First-principles data

- I4/mmm diplatinum silicide (101) deposited on I4/mmm Ba4As2O(001): r2SCAN+rVV10 shortest interatomic distance across the interface 2.61 Å, interfacial dipole 2.45 eV